{"compound": "cubic Cs₂GeCl₆", "space_group": "Fm3̄m, no. 225", "method": "r2SCAN+rVV10 and r2SCAN", "position of the strongest infrared absorption band [cm-1]": 294, "intensity of the strongest infrared line [km/mol]": 722, "ΣI_IR [km/mol]": 1086, "ωLO,max [cm-1]": 323}